InGaZnO4 in the amorphous phase, Zn atom (bonded to 4 O; 3.94 Å from the defect) at an O vacancy holding one H (charge +1; as H on metal; the missing O was bonded to 1 In and 3 Zn; nearest metals Zn at 1.8 Å, Zn at 2.0 Å, In at 2.2 Å, Zn at 2.6 Å and Ga at 3.3 Å) by HSE06 on r2SCAN geometries (remark: such values missed their lab check; a learned potential made the glass) => ⁶⁷Zn quadrupolar coupling constant C_Q 25.5 MHz